Computed values

| Formula | Method | Remark | net spin moment [μB per atom] | experimental value |
|---|---|---|---|---|
| L12 FePt3 | LDA (VWN) | not the ground state | 1.06 | FePt3 (disordered fcc, Fm-3m): saturation moment per atom 1 μB (disordered by cold working, low temperature) |